{"compound": "K₂ZrBr₅Cl", "space_group": "I4mm", "method": "DFT-PBEsol", "formation energy per atom [eV/atom]": -1.79}
{"compound": "BaSrSc₄O₈", "space_group": "P1", "method": "MACE-MPA-0 (machine-learned potential)", "remark": "without LO-TO splitting", "highest-frequency Γ mode without LO–TO splitting [cm-1]": 713}
{"compound": "Cd₂Zn₄S₃Se₃", "space_group": "P3m1", "method": "DFT-PBEsol", "C13 [GPa]": 42.47, "C33 [GPa]": 123.8, "C44 [GPa]": 20.37, "Poisson's ratio (Voigt–Reuss–Hill average)": 0.331, "polycrystalline P-wave velocity [km s⁻¹]": 4.385, "shear sound speed (polycrystalline) [km s⁻¹]": 2.203}
{"compound": "MnPtCo₃Ni₃", "space_group": "Amm2", "method": "DFT-PBEsol", "mean density of states in a window of roughly ±0.2 eV centred on EF [states/eV per atom]": 1.234, "spin polarization ratio near the Fermi energy [%]": -32.03, "largest single-site spin moment (m_max) [μB]": 2.905}